Computed values

compound, system, theory, remark, "binding energy of the Cu 2p3/2 photoemission line (zero at the Fermi level, calibrated using one measured line) [eV]", ΔEB(Cu 2p3/2) relative to the substrate line [eV]
Cu(111) (clean surface), "surface Cu atom (bonded to 9 Cu, and to Hf of the adsorbate; 0.1 Å above the adsorbate-free surface's top heavy atom) beside intact adsorbed Hf(NEtMe)4, coverage 0.67 × 10¹⁴ cm⁻²", PBEsol ΔSCF on r2SCAN+rVV10 geometries, "its lab check passed, but had no case like this", 932.61, -0.20